Calculated properties

HSE gives a Si vacancy near the SiO2/Si(110) interface (6.7 Å into the Si from interface 1, at a site bonded to 4 Si) (remark: one site in one model; a nearby site is lower; a lower state of another sort isn't counted; this method missed its lab check; includes rebonding) an E − E_v of Si for the vertical -1 → -2 transition of 1.38 eV, a Franck-Condon relaxation energy in charge state -2 after the vertical transition from -1 of 0.46 eV, an E − E_v of Si for the vertical -2 → -1 transition of 0.76 eV, a Franck-Condon relaxation energy in charge state -1 after the vertical transition from -2 of 0.16 eV and a configuration coordinate displacement ΔQ for the -1/-2 transition of 7.4 amu^½ Å. HSE predicts that vacant O site near the junction of HfO2 with the (001) surface of Si (2.6 Å into the amorphous HfO2 from interface 2, the lower (001) face of Si against HfO2, at a site bonded to 3 Hf) (remark: one site in one model; one charge is only metastable; the glass itself may hold the carrier; a lower structure may be missing; this method missed its lab check; includes rebonding) has an E − E_v of Si for the vertical +1 → +2 transition of -0.02 eV, a Franck-Condon relaxation energy in charge state +2 after the vertical transition from +1 of 1.33 eV and a configuration coordinate displacement ΔQ for the +2/+1 transition of 7.1 amu^½ Å.